DFT (r2SCAN) gives potassium tantalate [Pm-3m] (cubic perovskite, uniaxial tensile stress along [100], all other stress components zero) (remark: past the first instability in r2SCAN; on a coarse k-mesh that may miss the band edges) an E<sub>g</sub> at σ<sub>max</sub>(r2SCAN) of 1.63 eV.
PBEsol on r²SCAN geometries gives interstitial F (2.1 Å into the orthorhombic Hf0.5Zr0.5O2 from the electrode's outer plane that the polarization points away from; nearest its centre are F at 0.0 Å, Ti at 2.1 Å and Zr at 2.1 Å) in a stack of TiN(111)/o-Hf<sub>0.5</sub>Zr<sub>0.5</sub>O<sub>2</sub>/TiN(111) capacitor with 5.6 excess O atoms/nm² (remark: atoms' shifts narrowly missed their lab check; one small model of the interface; the oxide has a head-to-head domain wall) a change in initial-state O 1s binding energy caused by the defect at one atom 2.5 Å from its centre of -0.28 eV, a change in initial-state O 1s binding energy caused by the defect at one atom 2.6 Å from its centre of -0.07 eV, a change in initial-state O 1s binding energy caused by the defect at one atom 2.7 Å from its centre of -0.13 eV, a change in initial-state O 1s binding energy caused by the defect at one atom 3.0 Å from its centre of -0.16 eV, a change in initial-state O 1s binding energy caused by the defect at one atom 3.2 Å from its centre of -0.09 eV and a change in initial-state Zr 3d binding energy caused by the defect at one atom 3.3 Å from its centre of 0.00 eV.
transition-state theory on HSE06-D3(BJ)//r²SCAN+rVV10 predicts that the ligand transfer F* + Ga(CH3)3 → CH3* + GaF(CH3)2, which hands CH3 to a top Hf atom (originally bonded to 5 F and 1 O) on non-crystalline HfO<sub>2</sub> with 6.7 F atoms per square nanometre (1.19 nm^2 surface supercell) (remark: r2SCAN+rVV10 missed its lab check on barriers; a higher saddle may lie on the way; a lower path may exist; one patch of a glass that a learned potential made; the barrier may be largely the molecule's release from another site; the products lie above the transition state; the saddle may be that of another motion; the surface is metastable, as it has a lower form) has a log10 of the rate of passing over the activation barrier in s⁻¹ per available site, gas reactant at 1 Torr, 150 °C of -7.3, a log10 of the rate of passing over the activation barrier in s⁻¹ per available site, gas reactant at 1 Torr, 250 °C of -5.8, a log10 of the rate of passing over the activation barrier in s⁻¹ per available site, gas reactant at 1 Torr, 350 °C of -4.8, a log10 of the unimolecular rate constant in s⁻¹ at 150 °C, adsorbed state to transition state of -4.9, a log10 of the unimolecular rate constant in s⁻¹ at 250 °C, adsorbed state to transition state of -1.3 and a log10 of the unimolecular rate constant in s⁻¹ at 350 °C, adsorbed state to transition state of 1.2.
r²SCAN ΔSCF on r²SCAN+rVV10 geometries predicts that an O atom (in COS; bonded to C, and to Si of the surface; accepting an H bond from O) of reacted COS (turned into C2H3OS (with CH3 from the slab, on Si)) on silylated SiO<sub>2</sub> (α-cristobalite, (101) face) with 2.4 –OSi(CH₃)₃ and 2.4 residual OH per nm² (surface concentration Γ = 0.61 nm⁻²) (remark: not checked against measurements; one of several forms of this termination; other products may be lower) has a ΔBE(O 1s) vs. O bonded to C in COS(g) of -2.58 eV, a ΔBE_initial(O 1s) vs. O bonded to C in COS(g) of -1.24 eV and a final-state term of ΔBE(O 1s) vs. gas-phase COS (reference O bonded to C) of -1.34 eV.
r²SCAN on r²SCAN+rVV10 geometries gives an I atom (in HISi; bonded to Si) of reacted SiH2I2 (split into H3IO2Si (with H2O2 from the slab, with no bond to the surface), H (on Ge) and I (on Ge)) on Ge(100)-(2×1), with one OH and one H on each dimer, and every OH on the same side of the row (coverage 0.78 per nm²) (remark: other products may be lower) a ground-state Bader charge of I of -0.62 e, a Bader charge on I in the core-hole state, including the charge of the hole of 0.12 e and a Bader electrons gained by the adsorbate upon core-hole creation (overestimates the charge transfer) of 0.19.
PBEsol on r²SCAN+rVV10 geometries predicts that BaTiO<sub>3</sub> in the perovskite structure with 4 Bi and 4 Sc substituting for Ba and Ti, respectively, per 8 f.u. (single quasirandom supercell relaxed to zero stress, Cc, pseudocubic axes ordered a ≤ b ≤ c) (remark: not checked against measurements) has a mean Born effective charge Z*<sub>aa</sub> of O of -2.88 e, a bb component of the Born effective charge tensor averaged over O sites of -2.88 e and an avg. O Born effective charge (BEC, cc component) of -2.57 e.
rev-vdW-DF2 gives the band of the bend of CH bonded to two C and N (mixed with the rock of CH3 bonded to C; C-C stretch of CH3 bonded to C; the lower in wavenumber of 2 such; 2 modes per cell) at the reacting site after the step SiH3(NiPr2) → SiH3* + NiPr2* on bare Mo(110) (1.1 nm² cell) (remark: such values missed their lab check in r2SCAN+rVV10; the product may have lower forms) an intensity-weighted ⟨ν̃_harm⟩ of 1177 cm-1.
HISS predicts that a Ca substitutional on Ga in beta-gallium oxide (Ga site with O coordination number 6 and average bond distance 2.00 Å, supercell moment 2 μB for charge +1, 1 μB for charge 0, metastable atomic arrangement for charge 0) (remark: the host also self-traps holes; such barriers missed their lab check, and real ones can be far lower) has a classical hole-capture energy barrier from the crossing of the configuration-coordinate curves, initial charge 0 of 0.02 eV and a Marcus barrier for hole capture in charge state 0 of 0.02 eV.
RPBE//rev-vdW-DF2 gives the reaction Ru(Me-amd)2(CO)2* → Ru(Me-amd)2(CO)* + CO* on Ru(10-15) precovered with 5.9 Al per nm² (1.69 nm² cell, Me-amd: N,N'-dimethylacetamidinate) (remark: only an estimate, as no saddle converged; further bonds break past the saddle) a transition-state energy relative to the adsorbed reactant of 0.27 eV and an apparent activation barrier, referenced to the gas-phase reactant of -0.76 eV.
HSE06 ΔSCF on r²SCAN geometries predicts that a complex of an Y substitutional on Ge and a F substitutional on O in α-quartz germanium dioxide [P3<sub>1</sub>21] (charge 0, atom: F with 1 Ge at 1.82 Å and 1 Y at 2.21 Å, part of the defect) (remark: such values missed their lab check, which had only other elements) has a F 1s BE shift referenced to the fluorine-on-oxygen defect with charge +1 of -1.33 eV.
rev-vdW-DF2 gives AlH(CH<sub>3</sub>)<sub>2</sub> on Al/Co-terminated CoAl(110) with 6.6 preadsorbed CO per nm² (cell cross-section 0.91 nm^2) (remark: this method missed its lab check on clean surfaces) a ΔE<sub>ads</sub> (negative for stable adsorption) of -1.97 eV.
transition-state theory on r²SCAN+rVV10 predicts that the reaction Si-CH3 + H2S → Si-SH + CH4 of one molecule with one Si-CH3 bond in organosilicate glass (SiCOH) with one methyl group to each Si (modelled as Si22C22O33H66) (at one 1.84 Å bond picked as typical, with the attacked Si bonded to O at 1.62, O at 1.63, O at 1.63 and C at 1.84 Å, and the leaving C to 3 H and 1 Si at angles of 111°, 111° and 111° to the bond) (remark: not checked against measurements; the glass is a bond-switching model; no tunnelling or back reaction) has a log₁₀(k<sub>0</sub>/s⁻¹) at 900 °C, with the zero-point term absorbed into the prefactor k<sub>0</sub> of 12.1.
r²SCAN+rVV10 predicts that the band of the bend of OH bonded to Ga (mixed with the bend of OH bonded to two Zn; the higher in wavenumber of 2 such; one mode per cell) at the reacting site after the step O-H* + AlMe3 → O-AlMe2* + CH4 on amorphous InGaZnO4 with 6.9 OH per nm² (1.2 nm² cell) (remark: not checked against measurements; one small patch, and a learned potential made the glass; the product may have lower forms) has an infrared intensity I<sub>⊥</sub> (per cell, field perpendicular to the surface plane) of 2.8 km/mol.
G0W0@ωB97X-D3(BJ)//ωB97X-D3(BJ) gives gaseous BCpCl2 (name: dichloro(cyclopentadienyl)borane) a binding energy of occupied level 7 counted down from the HOMO, degenerate levels counted once of 13.7 eV, a binding energy of occupied level 8 counted down from the HOMO, degenerate levels counted once of 14.2 eV, a binding energy of occupied level 9 counted down from the HOMO, degenerate levels counted once of 14.5 eV, a binding energy of occupied level 10 counted down from the HOMO, degenerate levels counted once of 15.2 eV, a binding energy of occupied level 11 counted down from the HOMO, degenerate levels counted once of 16.9 eV and a binding energy of occupied level 12 counted down from the HOMO, degenerate levels counted once of 17.6 eV.
DFT (r2SCAN) gives an N dangling bond (backed by two Si) with added H near the interface of Si<sub>3</sub>N<sub>4</sub> on the polar faces of GaN (5.4 Å deep in a-Si<sub>3</sub>N<sub>4</sub> on Ga-face GaN (0001), interface 1) (remark: one site in one model; a lower structure may be missing; a form with H as a separate proton is probably lower; not checked against measurements) a H binding energy, E<sub>F</sub> at the top of the GaN valence band, reference interstitial H 1.8 Å into amorphous Si<sub>3</sub>N<sub>4</sub>, positive when bound of -1.33 eV.
hybrid DFT (HSE06) gives a complex of a Ge substitutional on Al and a Be substitutional on Al in 2H-aluminum nitride (charge +1, spin 1/2, about C1 symmetry, nucleus: N with 4 Al at 1.89 to 1.90 Å, 2.88 Å from the atom with the most spin) a principal component of A(¹⁴N) with the smallest absolute value of 1.09 MHz, a ¹⁴N HFC principal value A<sub>ii</sub> (second largest in magnitude) of 1.13 MHz, an A(¹⁴N) principal value (largest in magnitude) of 8.64 MHz and a part of the ¹⁴N hyperfine constant a<sub>iso</sub> due to core-electron spin polarization of -2.34 MHz.